Computed values

| Compound | Case | Functional | Remark | Minimum removal energy over the sites sampled, any ligands coming from the surface [eV] |
|---|---|---|---|---|
| initially clean Si(100)-p(2×2) with buckled dimers after adsorption of 6.8 HBr molecules per nm² | removal of one surface atom as SiBr4(g), 1.18 nm² supercell | rev-vdW-DF2//r2SCAN+rVV10 | not checked against measurements; a rebuilt layer, which a real surface needn't reach; an upper bound | 3.00 |